Computed values

Within r2SCAN, the 2p core orbital of aluminum in indium aluminum arsenide (InAl3As4) [No. 215] (reference: aluminium, in space group 225) is found to have a binding energy from the valence band top of 72.80 eV, a binding energy shift of 0.10 eV, an initial state part of the shift of -0.52 eV and a screening part of the shift of 0.62 eV. The 2p core orbital of gallium in indium gallium arsenide (InGa7As8) [No. 216] (reference: gallium, in space group 64) was studied in r2SCAN, where its binding energy from the valence band top equals 1116.70 eV, its binding energy shift equals 0.30 eV, its initial state part of the shift equals -0.28 eV and its screening part of the shift equals 0.58 eV. Within r2SCAN, the 1s core orbital of oxygen in hafnon (HfSiO4) (reference: IrO2, in space group 136) is found to have a binding energy from the valence band top of 528.65 eV, a binding energy shift of -1.35 eV, an initial state part of the shift of -3.68 eV and a screening part of the shift of 2.33 eV. The 2p3/2 core orbital of iron in mullite-type Bi2Fe4O9 was studied in HSE06, where its binding energy from the valence band top equals 706.93 eV.